Calculated properties

| Compound | Space group | Functional | N(E) within ~0.2 eV of E_F [states/eV per atom] |
|---|---|---|---|
| tetragonal BaAg2InSn | I-4m2, tetragonal | DFT-LDA | 0.555 |